* non-polar orthorhombic (Pbcn) HfO2 with Mg on 6.25% of the cation sites and Ta on 12.5% of the cation sites, stress-free, one quasi-random Hf26Ta4Mg2O64 cell: DFT-LDA (remark: not checked against measurements) energy referenced to the polar Pca21 structure 96.1 meV per formula unit
* tetragonal (P42/nmc) Hf0.5Zr0.5O2 with Ho on 6.25% of the cation sites and compensating vacancies on 1.56% of the O sites, stress-free, one quasi-random Hf15Zr15Ho2O63 cell: r²SCAN+rVV10 (remark: this method missed its lab check) energy referenced to the polar Pca21 structure 19.3 meV per formula unit
* monoclinic P21/c ZrO₂ co-doped with Mg (3.12%) and Nb (6.25%) on the cation sublattice, stress-free, one quasi-random Zr29Nb2MgO64 cell: DFT-LDA (remark: not checked against measurements) energy referenced to the polar Pca21 structure -37.9 meV per formula unit
* monoclinic (P21/c) ZrO2 with Y on 9.38% of the cation sites and V on 9.38% of the cation sites, stress-free, one quasi-random Zr26Y3V3O64 cell: DFT-LDA (remark: not checked against measurements; the polar phase is strongly distorted) energy referenced to the polar Pca21 structure -11.5 meV per formula unit
* antipolar o-Hf₀.₅Zr₀.₅O₂ (Pbca) with 6.25% of cation sites occupied by Ge and 6.25% by Ti, stress-free, one quasi-random Hf14Zr14Ge2Ti2O64 cell: DFT (PBEsol) (remark: not checked against measurements) energy referenced to the polar Pca21 structure 16.9 meV per formula unit
* monoclinic P21/c HfO₂ co-doped with Ba (3.12%) and Ta (6.25%) on the cation sublattice, stress-free, one quasi-random Hf29Ta2BaO64 cell: r2SCAN meta-GGA (remark: not checked against measurements) energy referenced to the polar Pca21 structure -51.6 meV per formula unit
* P42/nmc tetragonal HfO₂ containing 3.12% lanthanum and 3.12% phosphorus on the metal sites, stress-free, one quasi-random Hf30LaPO64 cell: HSE06 on r²SCAN+rVV10 geometries (remark: the same calculation in r2SCAN+rVV10 missed its lab check; the tetragonal cell is distorted, and is tetragonal only on average) energy referenced to the polar Pca21 structure -15.0 meV per formula unit
* Ge-substituted Pbca Hf₀.₇₅Zr₀.₂₅O₂ (antipolar orthorhombic), Ge/(all cations) = 6.25%, stress-free, one quasi-random Hf23Zr7Ge2O64 cell: HSE06 on r²SCAN+rVV10 geometries (remark: not checked against measurements) energy referenced to the polar Pca21 structure 18.4 meV per formula unit